DFT results

Crystal	Case	Functional	Remark	Result
bare (110)-oriented Mo	band of the rock of CH3 bonded to Pt (the higher in wavenumber of 2 such; one mode per cell) at the reacting site after the step Pt(MeCp)Me3 → Pt(MeCp)Me2* + Me*, 1.1 nm² cell	rev-vdW-DF2	not checked against measurements; other bonds also changed, which the equation doesn't show; the product may have lower forms	IR intensity per cell from the dynamic dipole normal to the surface 0.2 km/mol
bare (0001)-oriented Ru	band of the symmetric C-H stretch of CH3 bonded to three Ru (one mode per cell) at the reacting site before the step Me* → CH2* + H* (earlier: Me is adsorbed alone), 1.0 nm² cell	r²SCAN+rVV10	not checked against measurements	IR intensity per cell from the dynamic dipole normal to the surface 0.1 km/mol
H–Si(100)(2×1) with one Si–H bond per dimer atom	band of the bend of SiH bonded to three Si (8 modes per cell) at the reacting site before the step Si-H* + Hf(OMe)4 → Si-Hf(OMe)3* + MeOH, 1.2 nm² cell	rev-vdW-DF2	not checked against measurements	IR intensity per cell from the dynamic dipole normal to the surface 0.8 km/mol
hydroxyl-terminated monoclinic HfO2(-111) with 2.3 terminal and 2.3 bridged OH per nm²	band of the bend of CH bonded to two C and Hf (mixed with the C-C stretch of CH bonded to two C and Hf; the 3rd highest in wavenumber of 6 such; 4 modes per cell) at the reacting site after the step O-H* + HfCp2Cl2 → O-Hf(C5H5)2Cl* + HCl, 1.3 nm² cell	DFT-PBEsol	not checked against measurements; the product may have lower forms	IR intensity per cell from the dynamic dipole normal to the surface 2.3 km/mol
a-SiO2 terminated by OH at an areal density of 4.1 nm⁻²	band of the Si-O stretch of OH bonded to Si (mixed with the motion of the slab's own bonds; 4 modes per cell) at the reacting site after the step O-H* + SiMe3(NEt2) → O-SiMe2(NEt2)* + CH4, 1.5 nm² cell	DFT-PBEsol	not checked against measurements; one small patch, and a learned potential made the glass; the product may have lower forms	IR intensity per cell from the dynamic dipole normal to the surface 150 km/mol
H–Ge(100)(2×1) with one Ge–H bond per dimer atom	band of the C-H stretch of CH3 bonded to N (the higher in wavenumber of 2 such; 2 modes per cell) at the reacting site after the step Ge-H* + SiMe3(NMe2) → Ge-NMe2* + SiHMe3, 1.3 nm² cell	r²SCAN+rVV10	not checked against measurements; the product may have lower forms	IR intensity per cell from the dynamic dipole normal to the surface 31 km/mol
a-InGaZnO4 terminated by OH at an areal density of 6.9 nm⁻²	band of the rock of SiH2 bonded to two O (mixed with the bend of OH bonded to Ga and Si; one mode per cell) at the reacting site after the step O-SiH2(NHtBu)* + H2O → O-SiH2(OH)* + tBuNH2 (earlier: SiH2(NHtBu)2 binds at O-H and loses NHtBu as tBuNH2), 1.2 nm² cell	DFT-PBEsol	not checked against measurements; one small patch, and a learned potential made the glass; the product may have lower forms; rough, from few k-points	infrared intensity per cell, sum of the two in-plane polarizations 50 km/mol
NH2/NH-terminated β-Si3N4(0001) (6.0 NH2 nm⁻², 6.0 NH nm⁻²)	band of the Si-N stretch of NH2 bonded to Si (2 modes per cell) at the reacting site after the step N-H* + Mo(NtBu)2(NMe2)2 → N-Mo(NtBu)2(NMe2)* + HNMe2, 1.5 nm² cell	rev-vdW-DF2	not checked against measurements; the product may have lower forms	IR intensity per cell from the dynamic dipole normal to the surface 0.0 km/mol
bare (111)-oriented Ir	band of the Ir-C stretch of CH3 bonded to Ir (one mode per cell) at the reacting site before the step Me* + H* → CH4 (earlier: CH4 dissociates at a bond to H), 1.0 nm² cell	DFT-PBEsol	not checked against measurements	IR intensity per cell from the dynamic dipole normal to the surface 0.0 km/mol
bare Al(111)	band of the rock of CH3 bonded to Si (mixed with the antisymmetric Si-C stretch of CH3 bonded to Si; the 2nd highest in wavenumber of 3 such; 2 modes per cell) at the reacting site before the step SiMe3* → SiMe2* + Me* (earlier: SiMe3(NMe2) dissociates at its bond to NMe2), 1.1 nm² cell	rev-vdW-DF2	not checked against measurements	IR intensity per cell from the dynamic dipole normal to the surface 0.2 km/mol
bare (110)-oriented W	band of the W-O stretch of O bonded to Mo and three W (mixed with the Mo-O stretch of O bonded to Mo and three W; the highest in wavenumber of 3 such; one mode per cell) at the reacting site after the step MoO2Cl* → MoO2* + Cl* (earlier: MoO2Cl2 dissociates at its bond to Cl), 1.1 nm² cell	r²SCAN+rVV10	not checked against measurements; other bonds also changed, which the equation doesn't show; the product may have lower forms	IR intensity per cell from the dynamic dipole normal to the surface 1.5 km/mol
bare (111)-oriented Ag	band of the antisymmetric deformation of CH3 bonded to N (the higher in wavenumber of 2 such; 2 modes per cell) at the reacting site after the step SiMe3(NMe2) → SiMe3* + NMe2*, 1.2 nm² cell	DFT-PBEsol	not checked against measurements; the product may have lower forms	IR intensity per cell from the dynamic dipole normal to the surface 3.2 km/mol
bare MgO(100) surface with no adsorbates	band of the umbrella of CH3 bonded to Mg and Si (one mode per cell) at the reacting site after the step SiMe3(NMe2) → SiMe3* + NMe2*, 1.4 nm² cell	rev-vdW-DF2	not checked against measurements; the product may have lower forms	IR intensity per cell from the dynamic dipole normal to the surface 2.4 km/mol
bare GaN(10-10) surface with no adsorbates	band of the Mo-O stretch of O bonded to Mo (one mode per cell) at the reacting site after the step MoO2Cl2 → MoO2Cl* + Cl*, 1.0 nm² cell	DFT-PBEsol	not checked against measurements; the product may have lower forms	IR intensity per cell from the dynamic dipole normal to the surface 40 km/mol
hydroxylated α-Al2O3(0001) surface with 15.3 bridging OH groups per nm²	band of the antisymmetric C-H stretch of CH3 bonded to Si (6 modes per cell) at the reacting site before the step O-SiMe3* + AlMe3 → O-AlMe2* + SiMe4 (earlier: SiMe3(NMe2) binds at O-H and loses NMe2 as HNMe2), 1.4 nm² cell	DFT-PBEsol	not checked against measurements	IR intensity per cell from the dynamic dipole normal to the surface 20 km/mol
bare (111)-oriented Cu	band of the skeletal bend at CH bonded to two C and Cu (2 modes per cell) at the reacting site after the step RuCp2 → Ru(C5H5)* + C5H5*, 0.9 nm² cell	rev-vdW-DF2	not checked against measurements; the product may have lower forms	IR intensity per cell from the dynamic dipole normal to the surface 0.0 km/mol
fluorinated monoclinic ZrO2(-111), with 18.0 F per nm²	band of the Zr-F stretch of F bonded to two Zr (mixed with the antisymmetric Zr-F stretch of F bonded to three Zr; the higher in wavenumber of 2 such; 8 modes per cell), 1.3 nm² cell	DFT-PBEsol	not checked against measurements; less sure, as it couples to atoms that were held	IR intensity per cell from the dynamic dipole normal to the surface 59 km/mol
bare Rh(111)	band of the in-plane vibration of H bonded to three Rh (one mode per cell) at the reacting site before the step C5H5* + H* → CpH (earlier: CpH dissociates at a bond to H), 1.0 nm² cell	rev-vdW-DF2	not checked against measurements	IR intensity per cell from the dynamic dipole normal to the surface 0.0 km/mol